Simulation summary

Compound & Space group & Case & Theory & Remark & Result \\
\hline
Sc4Te2Se & R-3m & -2% biaxial strain in the (0001) plane & GGA-PBEsol & - & density of electronic states g(E) within roughly 0.2 eV on either side of the Fermi level 0.952 states/eV per atom; strain energy 5.661 meV/atom; mean in-plane stress (negative in compression) -2.010 GPa \\
AlCoNb$_2$S$_2$ & Pm & -1% uniaxial strain along [100] & GGA-PBE & - & density of electronic states g(E) within roughly 0.2 eV on either side of the Fermi level 0.379 states/eV per atom; strain energy 1.183 meV/atom; axial stress under uniaxial loading (tensile positive) -2.414 GPa \\
FeS$_3$SeW & P3m1 & at 1 GPa & DFT-LDA & - & density of electronic states g(E) within roughly 0.2 eV on either side of the Fermi level 0.537 states/eV per atom; spin polarization near the Fermi level -39.20 %; largest local spin magnetic moment μ$_{spin}$ 1.432 μB \\
Ge$_2$NbSi$_2$Ti & C2 & +2.25% shear strain between [100] and [010] & GGA-PBE & - & density of electronic states g(E) within roughly 0.2 eV on either side of the Fermi level 0.295 states/eV per atom; strain energy 2.406 meV/atom; τ$_{shear}$ 2.267 GPa \\
Ag2AuSn & Pmm2 & - & PW91 & - & density of electronic states g(E) within roughly 0.2 eV on either side of the Fermi level 0.271 states/eV per atom \\
CoNi2 & P-3m1 & - & GGA-PBEsol & - & density of electronic states g(E) within roughly 0.2 eV on either side of the Fermi level 1.185 states/eV per atom; ⟨v$_F$⟩ 3.086 10⁵ m/s; spin polarization near the Fermi level -73.54 %; largest local spin magnetic moment μ$_{spin}$ 1.667 μB \\
ReSSe & R3m & - & r²SCAN+rVV10 & - & density of electronic states g(E) within roughly 0.2 eV on either side of the Fermi level 0.689 states/eV per atom; ⟨v$_F$⟩ 3.535 10⁵ m/s \\
Co$_4$Fe$_2$GaTl & R-3m & - & GGA-PBEsol & doubtful & density of electronic states g(E) within roughly 0.2 eV on either side of the Fermi level 0.370 states/eV per atom; spin polarization near the Fermi level 18.90 % \\
HfMoN$_4$W$_2$ & P3m1 & +4.5% shear strain between [1-100] and [11-20] & GGA-PBE & - & density of electronic states g(E) within roughly 0.2 eV on either side of the Fermi level 0.365 states/eV per atom; strain energy 11.77 meV/atom; τ$_{shear}$ 7.857 GPa \\
GeNi$_2$Pd$_2$Si$_3$ & Pm & -1.5% biaxial strain in the (001) plane & GGA-PBE & - & density of electronic states g(E) within roughly 0.2 eV on either side of the Fermi level 0.350 states/eV per atom; strain energy 4.495 meV/atom; mean in-plane stress (negative in compression) -3.319 GPa \\
indium(III) phosphide & I4/mcm & - & r²SCAN & - & density of electronic states g(E) within roughly 0.2 eV on either side of the Fermi level 0.526 states/eV per atom \\
BiCdSbSn & Pmm2 & -3% biaxial strain in the (100) plane, other dimensions held & DFT-LDA & - & density of electronic states g(E) within roughly 0.2 eV on either side of the Fermi level 0.442 states/eV per atom; ⟨v$_F$⟩ 7.244 10⁵ m/s \\
AlB2-type yttrium diboride & P6/mmm & +2.4% biaxial strain in the (0001) plane, other dimensions held & GGA-PBE & - & density of electronic states g(E) within roughly 0.2 eV on either side of the Fermi level 0.315 states/eV per atom; ⟨v$_F$⟩ 6.027 10⁵ m/s; strain energy 16.57 meV/atom; mean in-plane stress (negative in compression) 9.239 GPa \\
C$_2$GeMo & P3m1 & - & GGA-PBEsol & - & density of electronic states g(E) within roughly 0.2 eV on either side of the Fermi level 0.422 states/eV per atom \\
AgCo & P4mm & - & SCAN & - & density of electronic states g(E) within roughly 0.2 eV on either side of the Fermi level 0.624 states/eV per atom; spin polarization near the Fermi level -54.96 %; largest local spin magnetic moment μ$_{spin}$ 2.070 μB \\
MgAuGa & P-62m & - & PBEsol+U & doubtful & density of electronic states g(E) within roughly 0.2 eV on either side of the Fermi level 0.271 states/eV per atom \\
MoReTe$_4$ & P-6m2 & - & r²SCAN & - & density of electronic states g(E) within roughly 0.2 eV on either side of the Fermi level 0.328 states/eV per atom; spin polarization near the Fermi level 79.40 %; largest local spin magnetic moment μ$_{spin}$ 1.010 μB \\
CsCl-type InLa & Pm-3m & - & r²SCAN+rVV10 & - & density of electronic states g(E) within roughly 0.2 eV on either side of the Fermi level 0.454 states/eV per atom; ⟨v$_F$⟩ 4.158 10⁵ m/s; Voigt–Reuss–Hill shear modulus 23.14 GPa; Young's modulus (Voigt–Reuss–Hill average) 60.68 GPa; elastic modulus C$_{11}$ 65.79 GPa; elastic modulus C$_{12}$ 47.40 GPa \\
C$_2$V & P6/mmm & on the lattice of VB2 & GGA-PBE & - & density of electronic states g(E) within roughly 0.2 eV on either side of the Fermi level 0.707 states/eV per atom; largest local spin magnetic moment μ$_{spin}$ 0.000 μB; free-carrier plasma energy averaged over all directions 8.742 eV; basal-plane Drude plasma energy ħω_p 8.828 eV; c-axis unscreened plasma energy 8.567 eV; product of resistivity and electron mean free path, averaged over directions 3.794 10⁻¹⁶ Ω m² \\
NiPt$_3$Si$_2$V$_2$ & Pm & - & GGA-PBEsol & - & density of electronic states g(E) within roughly 0.2 eV on either side of the Fermi level 0.789 states/eV per atom; spin polarization near the Fermi level 6.68 %; largest local spin magnetic moment μ$_{spin}$ 0.674 μB \\
rock-salt tantalum mononitride & - & - & DFT-LDA & doubtful & density of electronic states g(E) within roughly 0.2 eV on either side of the Fermi level 0.363 states/eV per atom \\
FeNiPdPt & Pmmm & -1% uniaxial strain along [001] & GGA-PBE & - & density of electronic states g(E) within roughly 0.2 eV on either side of the Fermi level 0.843 states/eV per atom; ⟨v$_F$⟩ 3.035 10⁵ m/s; spin polarization near the Fermi level -57.04 %; largest local spin magnetic moment μ$_{spin}$ 3.150 μB; strain energy 0.734 meV/atom; axial stress under uniaxial loading (tensile positive) -1.644 GPa \\
Ru2Co & P-62m & - & GGA-PBEsol & - & density of electronic states g(E) within roughly 0.2 eV on either side of the Fermi level 1.186 states/eV per atom; free-carrier plasma energy averaged over all directions 4.665 eV; basal-plane Drude plasma energy ħω_p 4.210 eV; c-axis unscreened plasma energy 5.463 eV; product of resistivity and electron mean free path, averaged over directions 7.838 10⁻¹⁶ Ω m²; bulk resistivity × MFP, basal plane 9.775 10⁻¹⁶ Ω m² \\
half-Heusler CoMnSb & - & - & GGA-PBEsol & - & density of electronic states g(E) within roughly 0.2 eV on either side of the Fermi level 0.530 states/eV per atom; ⟨v$_F$⟩ 3.613 10⁵ m/s; spin polarization near the Fermi level 96.56 %; Voigt–Reuss–Hill shear modulus 61.00 GPa; Young's modulus (Voigt–Reuss–Hill average) 159.7 GPa; elastic modulus C$_{11}$ 223.9 GPa \\